With r2SCAN meta-GGA, we obtain for Ta<sub>3</sub>V<sub>3</sub>In<sub>2</sub> (space group I4mm, tetragonal) a mean atomic volume of 17.1 Å³ per atom.
With r2SCAN meta-GGA, we obtain for W<sub>2</sub>Fe<sub>6</sub>SiGe<sub>3</sub> (space group I4mm, tetragonal) (+1.2% biaxial strain in the (001) plane) a mean atomic volume of 11.9 Å³ per atom.
With r2SCAN meta-GGA, we obtain for Sr<sub>2</sub>NiTeO<sub>6</sub> (space group Immm, orthorhombic) (spins up-up-down) a highest spin moment of any atom of 1.680 μB and a relative energy E<sub>rel</sub> (ferromagnetic start = 0) of -42.39 meV per Ni atom.
With HSE06 hybrid DFT, we obtain for HfZr<sub>5</sub>Se<sub>6</sub> (space group P-62m, hexagonal) a calculated band gap of 0.00 eV.
Calculations on SiH<sub>8</sub> (space group I-4m2, tetragonal) (at 2 GPa) with HSE06+D3 (remark: without LO-TO splitting) yield a highest optical phonon frequency at Γ of 4342 cm-1.
Calculations on C<sub>12</sub>H<sub>10</sub>Cl<sub>2</sub>HgN<sub>2</sub>O<sub>4</sub> (space group P-1, triclinic) (-4.5% biaxial strain in the (001) plane, other dimensions held) with HSE06+D3 yield a calculated direct band gap of 3.549 eV and a direction-averaged hole mass m<sub>h</sub> (harmonic mean) of 2.487 m₀.
With DFT (PBEsol), we obtain for Ta<sub>2</sub>NbSbO<sub>10</sub> (space group Pm, monoclinic) (+3% biaxial strain in the (010) plane) a mean atomic volume of 17.6 Å³ per atom.
Calculations on PbGe<sub>2</sub>Br<sub>6</sub> (space group C2/m, monoclinic) with HSE06 hybrid DFT (remark: doubtful: the cells may differ in a second way, such as a distortion that only some of them made, so their differences needn't come from the stated change) yield a calculated band gap of 4.02 eV.
With DFT (PBEsol), we obtain for Co<sub>4</sub>PtNi<sub>3</sub> (space group C2/m, monoclinic) (-2.25% biaxial strain in the (100) plane) a mean atomic volume of 10.8 Å³ per atom.
With SOGGA, we obtain for CoPt<sub>4</sub>Fe<sub>3</sub> (space group I4/mmm, tetragonal) (remark: not the ground state; doubtful: the cells may be in different spin or electronic states, so their differences needn't come from the stated change) a mean atomic volume of 13.0 Å³ per atom.
With DFT (PBEsol), we obtain for Ba2HfBiO6 (space group P-1) (-2.4% biaxial strain in the (010) plane, other dimensions held) a density of states N(E) averaged over approximately E<sub>F</sub> ± 0.2 eV of 0.239 states/eV per atom, an energy relative to the unstrained structure of 18.70 meV atom⁻¹ and a direction-averaged in-plane stress σ<sub>ip</sub> (positive for tension) of -8.179 GPa.
With DFT (PBEsol), we obtain for MnPd<sub>2</sub>Al<sub>4</sub> (space group R-3m, rhombohedral) (on the lattice of MnNi2Al4) an average nearest-neighbor distance of 2.435 Å and an average of the 11 shortest interatomic distances from the Pd site of 2.562 Å.
Calculations on RaPtCl<sub>6</sub> (space group R-3m, rhombohedral) (+0.75% biaxial strain in the (0001) plane) with LAK yield a median energy of optical transitions of 7.611 eV.
Calculations on Ca4BiSe2Cl (space group I4/mmm) with HSE06 hybrid DFT yield a calculated direct band gap of 1.946 eV.
With DFT (PBEsol), we obtain for UHg<sub>2</sub> (space group P6/mmm, hexagonal) a cell parameter a of 5.066 Å, a c-axis lattice parameter of 2.962 Å, a crystallographic density D<sub>x</sub> of 16.12 g/cm3 and an average nearest-neighbor distance of 2.937 Å. In the lab, it shows a = 4.98, c = 3.22 Å (AlB2 type) and a density of 15.29 g/cm³ (hexagonal).
Calculations on K3TaSeTe3 (space group R3m) (+1% uniaxial strain along [0001]) with DFT (PBEsol) yield a mean atomic volume of 36.5 Å³ per atom.